DFT results

LaRhNiP2 [P4/nmm], (100) surface, 8.1 Å film by PET-OMat-S (machine-learned potential) → surface energy 1.03 J/m2
lanthanum platinum silicide (La3Pt2Si4) [C2/m, monoclinic], (001) face, t_film = 8.3 Å by vdW-DF-cx → density of states within about 0.2 eV of the Fermi level 0.849 states/eV per atom
Na4MgGe2Se6 [C2], Ca substituting for Na (site 4 of 4), 1 in 8 by r2SCAN → substitution energy -0.74 eV
palladium zinc antimonide (Pd8Zn2Sb) [C2/m, monoclinic] by PBEsol → energy of formation -0.39 eV/atom
Hf3PTe3 [P21/m] by r2SCAN → density of states within about 0.4 eV of the Fermi level 0.345 states/eV per atom
neodymium iridium germanide (NdIr2Ge2) [P4/nmm, tetragonal] by HSE06 → net moment 0.66 μB/atom
ZrTa2 [Fd-3m], neutral Ta-on-Zr antisite, 24-atom cell by r2SCAN+SOC → density of states within about 0.4 eV of the Fermi level 1.662 states/eV per atom
La5In3 intermetallic [I4/mcm, tetragonal], (101) face, t_film = 13.8 Å by r2SCAN+SOC → density of states within about 0.2 eV of the Fermi level 1.013 states/eV per atom